Simulation summary

With HSE06-D3(BJ)//r²SCAN+rVV10, we obtain for a neutral Sn atom on Si's site in H-terminated Si(001)-(2×1) slab with both in-plane lattice constants changed by +1.5% (computational cell spanning 2.44 nm^2) (remark: its k-points omit Γ, so the gap may be too wide) a calculated gap of the thin slab with its surface states (with Sn in the top atomic layer) of 1.68 eV, a highest occupied level of the slab (with Sn in the top atomic layer, relative to vacuum) of -5.23 eV, a lowest unoccupied level of the slab (with Sn in the top atomic layer, relative to vacuum) of -3.55 eV, a calculated gap of the thin slab with its surface states (with Sn in the second atomic layer) of 1.69 eV, a highest occupied level of the slab (with Sn in the second atomic layer, relative to vacuum) of -5.22 eV and a lowest unoccupied level of the slab (with Sn in the second atomic layer, relative to vacuum) of -3.54 eV.
Calculations on the etch step (*O)3TiF + H2O(g) → (*O)2TiF(OH)···*OH (H2O adding across the Ti-O back bond; Ti in place of the reacting Si atom) on α-cristobalite SiO2(101) with 4.9 single silanols per nm² (1.63 nm² cell) with r²SCAN+rVV10 yield a calculated electronic gap of the starting thin slab model, counting surface states of 4.97 eV, a calculated thin-slab band gap including surface states at the transition state of 4.35 eV and a calculated post-reaction thin-slab bandgap (products adsorbed, surface states included) of 4.45 eV.
Calculations on the etch step (*Si)(*SiH)2Si(OH) + HF(g) → (*Si)(*SiH)SiF(OH) + *SiH2 (HF breaking the Si-Si chain bond) on H-covered Si(110) with one adatom bound to each topmost Si (lateral cell size: 1.25 nm²) with HSE06-D3(BJ)//r²SCAN+rVV10 (remark: its k-points omit Γ, so the gap may be too wide) yield a calculated electronic gap of the starting thin slab model, counting surface states of 2.50 eV, a slab HOMO energy vs. vacuum before the reaction step of -5.63 eV, a lowest unoccupied level of the slab relative to the vacuum level before reaction of -3.12 eV, a calculated thin-slab band gap including surface states at the transition state of 2.48 eV and a calculated post-reaction thin-slab bandgap (products adsorbed, surface states included) of 2.49 eV.
With HSE06-D3(BJ)//r²SCAN+rVV10, we obtain for the etch step (*N)2(*NH)SiH + HF(g) + H2O(g) → (*N)2(*NH)SiF + H2(g) + H2O(g) (HF replacing H, with H2O as the proton's relay) on β-Si3N4(0001) with NH2 and NH coverages of 6.0 and 6.0 nm⁻² (lateral cell size: 1.50 nm²) a calculated electronic gap of the starting thin slab model, counting surface states of 4.23 eV, a slab HOMO energy vs. vacuum before the reaction step of -4.96 eV, a lowest unoccupied level of the slab relative to the vacuum level before reaction of -0.73 eV, a calculated thin-slab band gap including surface states at the transition state of 4.16 eV, a calculated gap between the highest occupied and lowest unoccupied levels of the thin slab, surface states included, after the step and loss of any gaseous product of 4.30 eV and a position of the slab's highest occupied electronic level after the step and loss of any gaseous product (vacuum level set to zero) of -5.04 eV.
With HSE06-D3(BJ)//r²SCAN+rVV10, we obtain for the etch step *Al + *NH2 + HF(g) + HF(g) → *Al-F + HF(g) + NH3(g) (HF turning NH2 into NH3, with a second HF as the proton's relay) on AlN(10-10), with one NH2 on each top Al and one H on each top N (0.93 nm² cell) a calculated electronic gap of the starting thin slab model, counting surface states of 4.91 eV, a slab HOMO energy vs. vacuum before the reaction step of -5.93 eV, a lowest unoccupied level of the slab relative to the vacuum level before reaction of -1.01 eV, a calculated gap between the highest occupied and lowest unoccupied levels of the thin slab, surface states included, after the step and loss of any gaseous product of 4.93 eV, a position of the slab's highest occupied electronic level after the step and loss of any gaseous product (vacuum level set to zero) of -6.23 eV and a position of the slab's lowest empty electronic level after the step and loss of any gaseous product (vacuum level set to zero) of -1.30 eV.
Calculations on the etch step (*GeH)(*Si)2SiH + H2O(g) → (*Si)2SiH(OH) + *GeH2 (H2O breaking the Si-Ge dimer bond) on Si0.5Ge0.5(100)-(2×1), with one H on each dimer atom (at the Si that starts bonded to H at 1.49, Si at 2.35, Si at 2.36 and Ge at 2.46 Å, whose 2.46 Å bond breaks, 1.22 nm² cell) with r²SCAN+rVV10 (remark: its k-points omit Γ, so the gap may be too wide; one random arrangement of the alloy) yield a calculated electronic gap of the starting thin slab model, counting surface states of 1.68 eV, a calculated thin-slab band gap including surface states at the transition state of 1.60 eV and a calculated post-reaction thin-slab bandgap (products adsorbed, surface states included) of 1.72 eV.
Calculations on a neutral N atom on Si's site in Si(001)-(2×1):H (computational cell spanning 2.36 nm^2) with HSE06-D3(BJ)//r²SCAN+rVV10 (remark: includes a rearrangement of the surface; its k-points omit Γ, so the gap may be too wide) yield a calculated gap of the thin slab with its surface states (with N in the sixth atomic layer) of 1.21 eV, a highest occupied level of the slab (with N in the sixth atomic layer, relative to vacuum) of -4.98 eV, a lowest unoccupied level of the slab (with N in the sixth atomic layer, relative to vacuum) of -3.78 eV, a calculated gap of the thin slab with its surface states (with N in the ninth atomic layer) of 1.18 eV, a highest occupied level of the slab (with N in the ninth atomic layer, relative to vacuum) of -4.97 eV and a lowest unoccupied level of the slab (with N in the ninth atomic layer, relative to vacuum) of -3.79 eV.
With HSE06-D3(BJ)//r²SCAN+rVV10, we obtain for a neutral C atom on Si's site in clean Si(001)-2×1, strained by +1.5% in its plane (computational cell spanning 2.44 nm^2) (remark: its k-points omit Γ, so the gap may be too wide) a calculated gap of the thin slab with its surface states (with C in the fourth atomic layer (between the dimer rows)) of 0.73 eV, a highest occupied level of the slab (with C in the fourth atomic layer (between the dimer rows), relative to vacuum) of -5.43 eV, a lowest unoccupied level of the slab (with C in the fourth atomic layer (between the dimer rows), relative to vacuum) of -4.70 eV, a calculated gap of the thin slab with its surface states (with C in the fourth atomic layer (under a dimer row)) of 0.71 eV, a highest occupied level of the slab (with C in the fourth atomic layer (under a dimer row), relative to vacuum) of -5.41 eV and a lowest unoccupied level of the slab (with C in the fourth atomic layer (under a dimer row), relative to vacuum) of -4.69 eV.